Computed values

Q: What does r2SCAN+U give for BaSr2Fe2O6 (I4/mmm) (temperature: 300 K)?
A: The phonon frequency below which 50% of the heat is carried is 70 cm-1 and the phonon frequency below which 90% of the heat is carried is 313 cm-1.